r²SCAN on r²SCAN+rVV10 geometries run on O-covered Ir(111) (0.25 ML, fcc sites, 2×2), surface Ir atom (bonded to 9 Ir, and to O and C of the adsorbate; 1.3 Å below the adsorbate-free surface's top heavy atom) beside reacted CoCp(CO)2 (split into C6H5CoO (on Ir) and CO (on Ir)), adsorbed at an areal density of 0.98/nm² (remark: other products may be lower) finished: ground-state partial charge on Ir from Bader analysis = 0.15 e, q_Bader(Ir) with the core hole (hole charge included) = -0.02 e